Compound  Symmetry  Case  Method  Remark  Result
Hf2N2Se(11-20) surface  P63/mmc, #194  film thickness 5.4 Å  HSE06  -  calculated min. direct gap 2.270 eV
Ba2Li3N4Nb  C2/c, #15  V_Nb (q = 0) defect, supercell size: 60 atoms, reference: pure elements  SevenNet-l3i5+D3(BJ) (machine-learned potential)  doubtful: a label or description may not fit the structure that was computed  formation energy E_f 9.13 eV
ZrMnRh2  P4/mmm  -  r²SCAN  not the ground state  near-Fermi-level density of states (DOS, window half-width ≈ 0.4 eV) 0.289 states/eV per atom; spin polarisation of the electronic states near the Fermi level -37.17 %; maximum local spin moment 4.173 μ_B
PtZn2Zr  F-43m, #216  -  SevenNet-l3i5 (machine-learned potential)  -  average volume per atom 16.6 Å³ per atom
Br6KNaTe  P312, #149  Li_i (q = 0) defect, supercell size: 27 atoms  DD-RSH-CAM  -  calculated widest gap in the density of states around EF 2.334 eV; net spin magnetisation per cell 1 μ_B; maximum local spin moment 0.176 μ_B
Au6CsFrSe4  C2/m, #12  -  r²SCAN  -  density 8.042 g cm⁻³; average nearest-neighbour interatomic distance 2.680 Å; cell length a 15.43 Å; b-axis length 6.439 Å; c 10.67 Å; interaxial angle β in the conventional cell 133.7 deg
Rb5AuO2Po  P4/mmm  neutral O vacancy, 36-atom cell, from the pure elements  PBEsol  -  formation energy E_f 3.46 eV
Ga2GeO4  Ama2, #40  H_O defect (site 1 of 3), 1 out of 24  SevenNet-0 (machine-learned potential)  -  substitutional energy 3.37 eV
Ta6Ru5Rh  C2/m  -  PET-OMAD-S (machine-learned potential)  -  average volume per atom 15.5 Å³ per atom
ClSbSe  R-3m, #166  isolated sheet, layer count 5  HSE06+D3  doubtful  E_vac − E_VBM 6.72 eV
AgAuTa  -  slab model of the (110) surface, approx. thickness 8 Å, Cd instead of the outermost Ag  HSE06  -  electron work function 4.49 eV
As4In6PSb  P3m1, #156  Mg_In defect (site 4 of 6), 1 out of 18  PBEsol  -  substitutional energy -0.12 eV
Hf4PSi  P4/mcc, #124  -  PBEsol  -  lowest zone-center optical phonon frequency (negative if imaginary) 110.7 cm-1
Ca6Zn5Ga  Cmmm  (010) surface, 22.9 Å film  PET-OMat-S (machine-learned potential)  -  surface energy γ 0.55 J m-2
La3NiSi3(010) surface  Imm2, #44  film thickness 10.8 Å  r2SCAN+rVV10  -  surface energy γ 1.57 J m-2
Pb3SeSn2Te4(001) surface  I4/mmm, #139  film thickness 15.8 Å  PBEsol  -  E_vac − E_VBM 3.97 eV
BaO12Sr3Ti4  P4/mmm, #123  K_Sr defect (site 1 of 2), 1 out of 6  r2SCAN+rVV10  -  substitutional energy 4.86 eV
D019 Co3Mo  -  Ni_Mo defect, 1 out of 6  TM  doubtful: the average over energy may be far from the value at the Fermi level itself, and can even change the other way  near-Fermi-level density of states (DOS, window half-width ≈ 0.4 eV) 0.922 states/eV per atom
Bi2Se2Te(100) surface  Immm, #71  film thickness 10.6 Å  r2SCAN+rVV10  -  EA 4.61 eV
Ga2SeS  R3m  sheet, 3 layers  rev-vdW-DF2  doubtful  E_vac − E_VBM 5.35 eV
HfMoO4  I41/amd, #141  -  PBEsol  -  total magnetic moment per atom 0.33 μB/atom
CoGe2Ho  Cmcm, #63  -  r²SCAN  -  total magnetic moment per atom 0.96 μB/atom
Pd14ScV  P4/mmm, #123  v_Pd (q = 0) defect (site 1 of 5), supercell size: 32 atoms, reference: pure elements  PBEsol  -  formation energy E_f 1.69 eV
Ba4Br3Cd4ClP4  R3m, #160  -  rev-vdW-DF2  -  average volume per atom 30.4 Å³ per atom